Computed values

CuSr2O2Cl2 [I4/mmm] / PBE / formation energy: -2.09 eV per atom
RbH3Se2O6 [P212121] / HSE06 / formation energy: -1.05 eV per atom
neodymium aluminum germanide NdAlGe [I41md] / HSE06 / formation energy: -0.80 eV per atom
m-VLaO4 / HSE06+D3 / formation energy: -3.12 eV per atom